r2SCAN run on Li7TaO6 (R3), uniaxial strain ∥ [0001]: +2.4% finished: energy relative to the unstrained cell = 2.501 meV/atom, uniaxial stress, positive in tension = 3.634 GPa
LDA run on In4BAs2PSb2 (Cm), under biaxial strain of -0.8% in the (001) plane finished: energy relative to the unstrained cell = 1.136 meV/atom, mean in-plane stress, positive in tension = -0.889 GPa
PBEsol run on CaCu2SiS4 (I-42m), uniaxial strain ∥ [100]: +0.8% finished: energy relative to the unstrained cell = 0.163 meV/atom, uniaxial stress, positive in tension = 0.345 GPa
PBEsol run on MgBi4O8 (P-1), under biaxial strain of -1% in the (001) plane finished: energy relative to the unstrained cell = 1.625 meV/atom, mean in-plane stress, positive in tension = -1.753 GPa
PET-OMat-S (machine-learned potential) run on stannite Cu2MnSnS4 (I-42m), +0.5% biaxial strain in the (110) plane finished: energy relative to the unstrained cell = 0.368 meV/atom, mean in-plane stress, positive in tension = 0.567 GPa
r2SCAN run on MgCdSTe (R3m), +2% biaxial strain in the (0001) plane finished: energy relative to the unstrained cell = 5.632 meV/atom, mean in-plane stress, positive in tension = 1.631 GPa
MACE-MPA-0 (machine-learned potential) run on BaZrO3 (I4/mcm), +1.5% shear strain between [110] and [001] finished: energy relative to the unstrained cell = 0.769 meV/atom, shear stress = 1.100 GPa
LDA run on Cd2STe (P-4m2), +3.6% [100] uniaxial strain, lateral dimensions fixed finished: energy relative to the unstrained cell = 8.631 meV/atom, uniaxial stress, positive in tension = 2.848 GPa
PET-OMat-S (machine-learned potential) run on Ga2AlInAs3Sb (Cm), under biaxial strain of +2% in the (100) plane finished: energy relative to the unstrained cell = 7.876 meV/atom, mean in-plane stress, positive in tension = 2.274 GPa
optPBE-vdW run on Sn3Pt2S8Se2 (P3m1), uniaxial strain ∥ [11-20]: -1.5% finished: energy relative to the unstrained cell = 1.951 meV/atom, uniaxial stress, positive in tension = -1.784 GPa
r2SCAN run on SrAlInSnO6 (R3), under biaxial strain of -1% in the (11-20) plane finished: energy relative to the unstrained cell = 1.938 meV/atom, mean in-plane stress, positive in tension = -2.183 GPa
r2SCAN run on Rb2Sc2F4Br3Cl (I4mm), ε_biax = -4.5% in the (001) plane, all other strains zero finished: energy relative to the unstrained cell = 49.78 meV/atom, mean in-plane stress, positive in tension = -8.043 GPa
Stillinger-Weber (force field) run on Cd4S2SeTe (R3m), uniaxial strain ∥ [1-100]: -0.75% finished: energy relative to the unstrained cell = 0.376 meV/atom, uniaxial stress, positive in tension = -0.585 GPa
mBEEF run on Ag2CdZrS4 (I-42m), -0.5% biaxial strain in the (100) plane finished: energy relative to the unstrained cell = 0.228 meV/atom, mean in-plane stress, positive in tension = -0.203 GPa
PET-OMAD-S (machine-learned potential) run on Au3Cu (I4/mmm), under biaxial strain of +2.4% in the (100) plane finished: energy relative to the unstrained cell = 2.857 meV/atom, mean in-plane stress, positive in tension = 1.040 GPa
PBEsol run on GeC (R-3m), under biaxial strain of -1.5% in the (10-10) plane finished: energy relative to the unstrained cell = 7.790 meV/atom, mean in-plane stress, positive in tension = -6.760 GPa
r2SCAN run on α-CuGaO2, under biaxial strain of +0.5% in the (10-10) plane finished: energy relative to the unstrained cell = 0.702 meV/atom, mean in-plane stress, positive in tension = 2.050 GPa
PET-OMat-S (machine-learned potential) run on CaMgAgY (F-43m), uniaxial strain ∥ [110]: +2.4% finished: energy relative to the unstrained cell = 2.283 meV/atom, uniaxial stress, positive in tension = 1.184 GPa
PBEsol run on In3Al2P2As3 (Imm2), shear strain of +4.5% between the [100] and [001] directions finished: energy relative to the unstrained cell = 6.785 meV/atom, shear stress = 1.944 GPa
PBEsol run on Cu2CdSnSe3Te (Cm), under biaxial strain of -0.5% in the (010) plane finished: energy relative to the unstrained cell = 0.389 meV/atom, mean in-plane stress, positive in tension = -0.484 GPa
OFR2 run on L12 TiPd3, uniaxial strain ∥ [111]: -3% finished: energy relative to the unstrained cell = 13.52 meV/atom, uniaxial stress, positive in tension = -9.944 GPa
PBEsol run on CaSb2SnO6 (R3), shear strain of +0.75% between the [1-100] and [0001] directions finished: energy relative to the unstrained cell = 0.057 meV/atom, shear stress = 0.156 GPa
r2SCAN run on YGaF6 (Fm-3m), +1% biaxial strain in the (001) plane finished: energy relative to the unstrained cell = 2.662 meV/atom, mean in-plane stress, positive in tension = 2.490 GPa
r²SCAN+rVV10 run on MgBeZnSe3 (P3m1), shear strain of +1.2% between the [1-100] and [0001] directions finished: energy relative to the unstrained cell = 0.189 meV/atom, shear stress = 0.231 GPa